DFT results

crystal	case	method	minimum nonbonded H(ads)···Ga(surf) distance [Å]	largest C-H bond length change upon adsorption [Å]	largest Δd(C-C) on adsorption [Å]
C2H6 adsorbed on bare GaAs(110)	coverage 0.74 per nm², intact	r2SCAN+rVV10	2.52	0.009	-0.002